DFT results

1. amorphous InGaZnO4 (cooled at 3 K/ps), hydroxyl's H at interstitial H (charge -1; with two electrons trapped on metals): LAK on r2SCAN geometries (remark: such values missed their lab check, which had only other elements; a learned potential made the glass; some sites may ionize in a larger cell; some sites aren't minima in HSE06; most sites include a lasting rearrangement of the glass; most sites are probably less stable than at charge +1) ²H nuclear quadrupole coupling constant C_Q for H on O coordinated to 1 In and 1 Ga (mean absolute value, 4 sites) 0.270 MHz, ²H nuclear quadrupole coupling constant C_Q for H on O coordinated to 1 In and 1 Zn (mean absolute value, 3 sites) 0.272 MHz, ²H nuclear quadrupole coupling constant C_Q for H on O coordinated to 1 In and 2 Zn (mean absolute value, 3 sites) 0.209 MHz
2. a-InGaZnO (In:Ga:Zn = 3:1:1), H on metal at an O vacancy holding one H (charge +1): r2SCAN meta-GGA (remark: such values missed their lab check, which had only other elements; a learned potential made the glass; some sites include a lasting rearrangement of the glass) size of the quadrupole coupling C_Q of ²H (mean over the 3 sites where it's bonded to 1 In and 1 Zn) 0.045 MHz
3. a-InGaZnO (In:Ga:Zn = 1:3:6), hydroxyl's H at an O vacancy holding two H (charge +2): r2SCAN meta-GGA (remark: such values missed their lab check, which had only other elements; a learned potential made the glass; some sites aren't minima in HSE06; some sites include a lasting rearrangement of the glass) ²H quadrupole coupling e²qQ/h (C_Q), average magnitude over 4 sites 0.251 MHz, ²H C_Q magnitude (min. of 4 sites) 0.223 MHz, unsigned quadrupolar coupling C_Q of the ²H nucleus, greatest value among 4 sites 0.286 MHz, variability (1 SD) in the magnitude of the ²H QCC (C_Q) across 4 sites 0.030 MHz
4. indium gallium oxide (amorphous, 1 In per 1 Ga), H on metal at interstitial H (charge -1): r2SCAN meta-GGA (remark: such values missed their lab check, which had only other elements; a learned potential made the glass; some sites include a lasting rearrangement of the glass; most sites probably have a lower form) ²H quadrupole coupling e²qQ/h (C_Q), average magnitude over 16 sites 0.070 MHz, ²H C_Q magnitude (min. of 16 sites) 0.041 MHz, unsigned quadrupolar coupling C_Q of the ²H nucleus, greatest value among 16 sites 0.105 MHz, variability (1 SD) in the magnitude of the ²H QCC (C_Q) across 16 sites 0.020 MHz, size of the quadrupole coupling C_Q of ²H (mean over the 3 sites where it's bonded to 2 In) 0.057 MHz, size of the quadrupole coupling C_Q of ²H (mean over the 8 sites where it's bonded to 1 In and 1 Ga) 0.081 MHz
5. indium gallium oxide (amorphous, 1 In per 5 Ga), H on metal at interstitial H (charge -1): HSE06 on r2SCAN geometries (remark: such values missed their lab check, which had only other elements; a learned potential made the glass; some sites include a lasting rearrangement of the glass; most sites probably have a lower form) ²H quadrupole coupling e²qQ/h (C_Q), average magnitude over 8 sites 0.063 MHz, ²H C_Q magnitude (min. of 8 sites) 0.042 MHz, unsigned quadrupolar coupling C_Q of the ²H nucleus, greatest value among 8 sites 0.085 MHz, variability (1 SD) in the magnitude of the ²H QCC (C_Q) across 8 sites 0.016 MHz
6. a-InGaZnO (In:Ga:Zn = 5:1:3), H on metal at an O vacancy holding two H (charge 0): HSE06 on r2SCAN geometries (remark: such values missed their lab check, which had only other elements; a learned potential made the glass; some sites include a lasting rearrangement of the glass) ²H quadrupole coupling e²qQ/h (C_Q), average magnitude over 8 sites 0.052 MHz, ²H C_Q magnitude (min. of 8 sites) 0.035 MHz, unsigned quadrupolar coupling C_Q of the ²H nucleus, greatest value among 8 sites 0.060 MHz, variability (1 SD) in the magnitude of the ²H QCC (C_Q) across 8 sites 0.009 MHz
7. a-InGaZnO (In:Ga:Zn = 2:1:2), H on metal at an O vacancy holding one H (charge -1; with two electrons trapped on metals): HSE06 on r2SCAN geometries (remark: such values missed their lab check, which had only other elements; a learned potential made the glass; most sites may ionize in a larger cell; some sites aren't minima in HSE06; some sites include a lasting rearrangement of the glass; most sites are probably less stable than at charge +1) ²H quadrupole coupling e²qQ/h (C_Q), average magnitude over 10 sites 0.063 MHz, ²H C_Q magnitude (min. of 10 sites) 0.032 MHz, unsigned quadrupolar coupling C_Q of the ²H nucleus, greatest value among 10 sites 0.094 MHz, variability (1 SD) in the magnitude of the ²H QCC (C_Q) across 10 sites 0.019 MHz
8. amorphous In-Ga-Zn oxide (In:Ga:Zn = 3:1:2), hydroxyl's H at interstitial H (charge +1): r2SCAN meta-GGA (remark: such values missed their lab check, which had only other elements; a learned potential made the glass; some sites aren't minima in HSE06; some sites include a lasting rearrangement of the glass) ²H quadrupole coupling e²qQ/h (C_Q), average magnitude over 22 sites 0.242 MHz, ²H C_Q magnitude (min. of 22 sites) 0.105 MHz, unsigned quadrupolar coupling C_Q of the ²H nucleus, greatest value among 22 sites 0.305 MHz, variability (1 SD) in the magnitude of the ²H QCC (C_Q) across 22 sites 0.049 MHz, size of the quadrupole coupling C_Q of ²H (mean over the 3 sites where its O is bonded to 2 In) 0.245 MHz, ²H nuclear quadrupole coupling constant C_Q for H on O coordinated to 2 In and 1 Zn (mean absolute value, 7 sites) 0.245 MHz